Calculated properties

* gaseous ZnEt(NCO)⁻, doublet, anion of: ethyl(isocyanato)zinc: ωB97X-D3(BJ) Zn-C distance (center to ligand) 2.040 Å, Zn-N distance 1.992 Å, C-Zn-N angle 116 degrees
* TS of the silylation Zn(CH3)2(g) + Si2H6(g) → Zn(SiH3)(CH3)(g) + SiH3CH3(g), via the spin-singlet route: ωB97X-D3(BJ) Zn-C distance (breaking bond) 2.10 Å, Zn-C Mayer bond order (breaking bond) 0.57, Si-Si distance (breaking bond) 2.73 Å, Si-Si Mayer bond order (breaking bond) 0.43, Zn-Si distance (forming bond) 2.45 Å, Zn-Si Mayer bond order (forming bond) 0.59
* gas-phase formation of Rh(C2H5)Cl2 and Zn(C2H5)Cl from RhCl3 and Zn(C2H5)2 via ligand exchange: ωB97X-D3(BJ) Zn-C distance (reacting bond in the second reactant) 1.96 Å, Zn-C Mayer bond order (reacting bond in the second reactant) 0.97, Hirshfeld charge on the Zn in the second reactant 0.48 e
* gaseous ZnEt(nPr)⁺, doublet, cation of: ethyl(propyl)zinc: ωB97X-D3(BJ) Zn-C distance (center to ligand) 2.060 Å, C-Zn-C angle 178 degrees